Computed values

crystal & space group & system & method & remark & top optical phonon [cm⁻¹] \\
\hline
Gd$_{3}$CoSn & Pm$\bar{3}$m & - & DFT-PBEsol & without LO-TO splitting & 170 \\
Ca$_{2}$Pt$_{5}$AuAl$_{4}$ & Cmmm & +1.5% axial strain along [001] at fixed cross-section & CHGNet 0.3.0 (machine-learned potential) & without LO-TO splitting & 312 \\